Calculated properties

pristine bixbyite-type In$_2$O$_3$(111), surface In atom (bonded to 5 O, and to F of the adsorbate; 0.8 Å below the adsorbate-free surface's top heavy atom; one of 2 alike) beside reacted XeF2 (split into FXe (on O) and F (on In)), adsorbed at an areal density of 0.56/nm² / r2SCAN ΔSCF on r2SCAN+rVV10 geometries (remark: its lab check passed, but had no case like this; other products may be lower) / core-level In 3d5/2 binding-energy shift (relative to the substrate's own line): 0.16 eV / initial-state part of the In 3d5/2 shift (relative to the substrate's own line): -0.01 eV / final-state (screening) part of the In 3d5/2 shift (relative to the substrate's own line): 0.17 eV